Calculated properties

Task: estimate the SG4 result for Bi1 Br1 Cl1 O8 Sb4 Y1 (I4mm, No. 107).
Answer: mean electron effective mass 0.25 m_e

Task: estimate the rVV10 result for ZrSnSe4 (Cmc21) (remark: doubtful).
Answer: mean electron effective mass 0.40 m_e